Computed values

| compound | space group | case | functional | remark | result |
|---|---|---|---|---|---|
| Sn3Ge2Si7 | P3m1 | - | PET-OMat-S (machine-learned potential) | - | compression modulus 63 GPa |
| Mn3Sn | P6_3/mmc | +3.6% shear strain between [0001] and [1-100] | PBEsol | - | mean nearest-neighbour distance 2.486 Å; shortest Mn–X distance (X in the first shell) 2.421 Å; maximum distance from Mn to its first-shell neighbors 2.946 Å |
| PbBi2Te2Se2 | P2/m | - | rev-vdW-DF2 | - | volume 32.0 A^3/atom |
| Cu3TeO3F3 | R3 | - | SevenNet-0 (machine-learned potential) | - | enthalpy of formation -1.07 eV/atom |
| Fe13Ge3 | Pm-3m | -0.75% biaxial strain in the (001) plane | r2SCAN | doubtful | volume 12.0 A^3/atom |
| Ba2TbSbO6 | Fm-3m | - | PBEsol | - | max. atomic spin moment ms 5.785 μ_B |
| TiMo4 | C2/m | +1% biaxial strain in the (010) plane | EAM (force field) | - | volume 16.2 A^3/atom |
| CsKCuBrCl6 | P4/nmm | - | r2SCAN | - | enthalpy of formation -1.19 eV/atom |